elementary step MoO2I2* + Zn* → MoO2I* + ZnI* on Mo(110) / r2SCAN+rVV10//rev-vdW-DF2 (remark: the same calculation in rev-vdW-DF2 missed its lab check; the barrier may be too low, as DFT didn't follow the whole path) / activation energy relative to the separately adsorbed reactants 1.10 eV
Langmuir–Hinshelwood step cyclo[C(C(CH2)2)CH(O)CHC(CH2)CHCH](a) + O(a) → cyclo[C(C(CH2)2)CH(O)CHC(CH)CHCH](a) + OH(a) over Ru(0001) / RPBE//rev-vdW-DF2 / activation energy relative to the separately adsorbed reactants 1.98 eV